Computed values

According to r²SCAN, the (001) facet of rock salt cesium bromide (Fm-3m, No. 225) (film thickness 7.2 Å) (remark: doubtful: it includes the strain energy of another functional's geometry) has a surface energy σ of 0.1 J m-2.

According to PBEsol, the (001) surface of NbH (I4/mmm) (9.8 Å film) has a surface energy σ of 2.7 J m-2.

At the PBE+D3 level, the (11-20) facet of hexagonal cadmium sulphide (film thickness 6.2 Å) (remark: doubtful: it includes the strain energy of another functional's geometry) shows a surface energy σ of 0.6 J m-2.

At the PET-MAD-S 1.6 (machine-learned potential) level, the (110) facet of behierite (BTaO4) (film thickness 13.2 Å) shows a surface energy σ of 1.9 J m-2.

According to r²SCAN, the (11-20) facet of rhombohedral ordered In0.4Ga0.4Al0.2P (R3m, No. 160) (film thickness 8.0 Å) (remark: doubtful: it includes the strain energy of another functional's geometry) has a surface energy σ of 0.8 J m-2.

According to SevenNet-l3i5 (machine-learned potential), the (001) facet of wolframite nickel(II) tungstate (film thickness 9.8 Å) has a surface energy σ of 1.2 J m-2.

According to vdW-DF-C09, the (100) facet of monoclinic Cd1 O3 Sn2 (C2/m, No. 12) (film thickness 13.7 Å) (remark: doubtful: it includes the strain energy of another functional's geometry) has a surface energy σ of 0.8 J m-2.

At the r²SCAN level, the (101) facet of tetragonal titanium diantimonide (TiSb2) (I4/mcm, No. 140) (film thickness 8.8 Å) (remark: doubtful: it includes the strain energy of another functional's geometry) shows a surface energy σ of 0.9 J m-2.

According to PW91, the (100) facet of orthorhombic Mo1 Ni3 (Pmmn, No. 59) (film thickness 8.3 Å) (remark: doubtful: it includes the strain energy of another functional's geometry) has a surface energy σ of 2.2 J m-2.

At the r²SCAN level, the (100) facet of monoclinic Ta1 W1 (C2/m, No. 12) (film thickness 6.4 Å) (remark: doubtful: it includes the strain energy of another functional's geometry) shows a surface energy σ of 3.7 J m-2.

At the PET-MAD-S 1.6 (machine-learned potential) level, the (100) surface of FeNiB2 (Pmn21) (4.6 Å film) shows a surface energy σ of 3.0 J m-2.

According to LDA, the (001) surface of SnTe2 (Pa-3) (11.2 Å film) (remark: doubtful: it includes the strain energy of another functional's geometry) has a surface energy σ of 0.2 J m-2.